Formula, Symmetry, Functional, Remark, Highest zone-center phonon [cm⁻¹]
Ni4PtCo2Fe, P4mm, EAM (force field), without LO-TO splitting, 307
AuH, P63mc, PBEsol, without LO-TO splitting, 755